Al3GaEu (I-4m2) by DFT-PBEsol -> magnetic moment per atom 1.38 Bohr magnetons per atom
NbTaTi2O8 (Pm) by DFT-PBEsol -> shortest O–neighbor distance in the first coordination shell 1.924 angstrom, maximum distance from O to its first-shell neighbors 2.084 angstrom